First-principles data

Compound, Functional, Remark, Result, experimental value
Ta2Ni(110)/Sb2Te3(0001), r²SCAN+rVV10, this method failed a lab check: work of separation, W_sep 2.83 J m-2, -
LaLuO3(001)/RuAl(110), r²SCAN+rVV10, this method missed its lab check, zero-frequency relative permittivity of the film in the normal direction 29.5, -
TiSb2(110)/AlN(11-20), r²SCAN+rVV10, this method failed a lab check: work of separation, W_sep 1.20 J m-2, -
"crystalline IrRu deposited on a-ZrO2, interfacial oxygen 2 nm⁻²", r²SCAN with HSE06 band edges, a learned potential made the glass; doubtful, p-type Schottky barrier height 2.968 eV, -
largely disordered AlIr on amorphous HfO2 with 4.5 O/nm² between them, r²SCAN with HSE06 band edges, a learned potential made the glass; doubtful, p-type Schottky barrier height 3.53 eV, -
Rh(111) on CdF2(111) (fluorite type), r²SCAN+rVV10 with HSE06 band edges, -, n-type Schottky barrier height 0.85 eV, -
Ta/Ge(110) interface, r²SCAN with HSE06 band edges, this method failed a lab check: a barrier's change between two contacts on one III–V crystal; this method failed a lab check: a barrier's change between two nitrides or other such compounds on Si or Ge, n-type Schottky barrier height 0.69 eV; p-type Schottky barrier height -0.04 eV, "Ta on Ge: Schottky barrier for electrons = 0.552 eV (n-type, sputtered, no nitrogen)"
GaTe/BiI3 van der Waals heterostructure, HSE06 with r²SCAN's spin-orbit shift, -, calculated energy gap of BiI3 2.164 eV; calculated energy gap of GaTe 2.105 eV, -
Ca(110)/CsPbF3(110), r²SCAN+rVV10 with HSE06 band edges, this method failed a lab check: a barrier's change between two metals on one substrate, p-type Schottky barrier height 2.12 eV, -
Bi2In4S9(100)/cubic LaAlO3(110), r²SCAN+rVV10, -, W_sep 0.47 J m-2; smallest cross-interface atomic separation 2.38 angstrom; interface dipole barrier 1.40 eV, -
Nb2GaC(0001)/MgS(100), r²SCAN+rVV10, this method failed a lab check: work of separation, W_sep 1.80 J m-2, -
crystalline Nb3Sc on amorphous ZrO2 with 2 O/nm² between them, r²SCAN with HSE06 band edges, a learned potential made the glass; doubtful, p-type Schottky barrier height 4.223 eV, -
LaAl0.5Sc0.5O3/K0.5Ag0.5TaO3 heterostructure grown on SrTiO3(001), a dielectric-dependent hybrid + spin-orbit coupling, -, valence band offset of LaAl0.5Sc0.5O3 with respect to K0.5Ag0.5TaO3 -0.384 eV; calculated energy gap of LaAl0.5Sc0.5O3 6.456 eV; calculated energy gap of K0.5Ag0.5TaO3 3.496 eV, -
Cl in Ni at 750 K, r2SCAN, -, GB segregation free energy -1.128 eV; minimum segregation energy -1.482 eV; solute relaxation volume 6.052 Å3, -
WN(10-10)/trigonal La2O3(0001), r²SCAN+rVV10, this method failed a lab check: work of separation, W_sep 1.05 J m-2, -
TaNi3(001)/Se(10-10), r²SCAN+rVV10, -, smallest cross-interface atomic separation 2.27 angstrom; interface dipole barrier -0.03 eV, -
ScGa3/6H-SiC(0001) interface, r²SCAN with HSE06 band edges, this method failed its lab check, n-type Schottky barrier height 0.82 eV; p-type Schottky barrier height 2.09 eV, -
Fm-3m TiC(100) on F-43m CdTe(100), r²SCAN+rVV10, -, smallest cross-interface atomic separation 2.39 angstrom; interface dipole barrier -0.41 eV, -
GaP(110)/ZnAl2O4(110), r²SCAN+rVV10, -, W_sep 1.23 J m-2; smallest cross-interface atomic separation 1.92 angstrom; interface dipole barrier 0.30 eV, -
P4/nmm LiOH(001) on P213 RuGe(100), r²SCAN+rVV10, -, W_sep 0.53 J m-2; smallest cross-interface atomic separation 2.26 angstrom; interface dipole barrier -2.55 eV, -
Si2N2O(110)/SiC(110) [F-43m], r²SCAN+rVV10, -, W_sep 2.14 J m-2; smallest cross-interface atomic separation 1.50 angstrom; interface dipole barrier 0.00 eV, -
CuAu3(100)/SrBi2Ta2O9(100), r²SCAN+rVV10, -, smallest cross-interface atomic separation 1.93 angstrom; interface dipole barrier -0.71 eV, -
ErPt3 on BAs(001), r²SCAN with HSE06 band edges, this method failed its lab check; 4f levels left out, n-type Schottky barrier height 1.36 eV; p-type Schottky barrier height 0.41 eV, -
hexagonal La(0001)/Li3N(10-10), r²SCAN+rVV10, this method failed a lab check: work of separation, W_sep 0.68 J m-2, -